Calculated properties

formula	symmetry	case	method	volume [A^3/atom]
GeSi<sub>4</sub>	R-3m, No. 166	+1.5% uniaxial strain along [1-100]	GFN1-xTB (tight binding)	22.6
GaAlSb2	P-4m2	-	rSCAN	29.1